Simulation summary

Q: What does r2SCAN give for a neutral vacancy on the Br sublattice (site 2 of 2) in HgCu₂Br₃I in Cm (35-atom cell, from the pure elements)?
A: The formation energy is 1.71 eV.

Task: estimate the PBEsol result for the (100) facet of AlPtCa in P4/nmm (10.5 Å film).
Answer: WF 3.56 eV

Task: estimate the PBEsol+U result for VInO₄ in Pnc2.
Answer: theoretical max. energy gap near EF 2.417 eV and theoretical ε(lowest unoccupied) − ε(highest occupied) 2.417 eV

Task: estimate the r2SCAN result for a Sn atom occupying a Zn lattice site in ZnRhMg in I4mm (1 in 9).
Answer: lattice constant a 3.128 Å, c lattice constant 9.367 Å, mean dopant–neighbour distance over the 14 closest atoms 2.907 Å and lattice volume change on a per-atom basis 2.511 %

Task: estimate the r2SCAN result for a Cu atom occupying a Zn lattice site in Zn₃N₂ in Ia3̄ (1 in 24).
Answer: lattice constant a 9.715 Å and lattice volume change on a per-atom basis -0.023 %

Task: estimate the HSE06+D3(BJ) result for a neutral vacancy on the As sublattice in AsOF in P2₁ (36-atom cell).
Answer: theoretical max. energy gap near EF 2.924 eV, theoretical ε(lowest unoccupied) − ε(highest occupied) 1.583 eV, total spin moment per cell 1 Bohr magnetons and maximum local spin moment 0.271 Bohr magnetons

Q: What does r²SCAN+D3(BJ) give for Sn₃S₄Se₂ in C2/m?
A: The heat of formation is -0.53 eV per atom.

Task: estimate the PET-OMat-S (machine-learned potential) result for Pd₄HfMg₃ in P4/mmm.
Answer: lowest zone-centre optic mode frequency (negative when imaginary) 55.83 cm⁻¹

Q: What does DD-r²SCANH give for a Co atom occupying a Hf lattice site in tetragonal HfSrO₃ (1 in 6)?
A: The total spin moment per cell is 1 Bohr magnetons.

Task: estimate the r2SCAN result for the (110) surface of CoNiAs in F-43m (9.5 Å film).
Answer: electronic density of states near the Fermi level (within about 0.2 eV) 0.633 states/eV per atom

Task: estimate the SCAN+rVV10 result for a neutral vacancy on the Mo sublattice (next to 3 Se and 3 Te) in MoTaSe₂Te₂ in P3m1 (36-atom cell) (remark: doubtful).
Answer: total spin moment per cell 0.326 Bohr magnetons and maximum local spin moment 0.710 Bohr magnetons

Q: What does PET-OMat-S (machine-learned potential) give for CuAg₃ in R3̄m?
A: The G_Hill is 24.40 GPa, the Young's modulus (Voigt–Reuss–Hill average) is 67.44 GPa, the elastic stiffness constant C11 is 139.2 GPa, the elastic stiffness constant C12 is 79.04 GPa, the elastic stiffness constant C13 is 68.41 GPa and the elastic stiffness constant C33 is 146.3 GPa.